## amorphous InGaZnO4 of low density (4.75 g/cm³), O atom (bonded to 1 In, 1 Ga and 1 Zn; 3.19 Å from the defect) at interstitial H (charge -1; as a hydroxyl; nearest metals Ga at 2.4 Å, In at 2.5 Å, Zn at 2.7 Å, In at 2.9 Å and In at 3.0 Å)
r2SCAN meta-GGA results
remark: not checked against measurements; a learned potential made the glass; metals trap two of the electrons, and in HSE06 such forms are almost never as stable as charge +1; without the cell's charged background, about 0.2 eV higher per unit of positive charge; with the core hole its sign may differ
initial-state O 1s core-level binding energy shift relative to the O average in the defect-free film: -0.39 eV
change in the atom's initial-state O 1s binding energy on introducing the defect: -0.28 eV

## bare Ru(0001), C atom (bonded to 3 H and C) of intact adsorbed SiMe3(OEt), coverage 0.99 per nm²
PBEsol ΔSCF on r2SCAN+rVV10 geometries results
remark: its lab check passed, but had no case like this; at best metastable, as a reacted form is lower
C 1s core-electron binding energy (CEBE) from E_F on a scale anchored to one measured line: 284.62 eV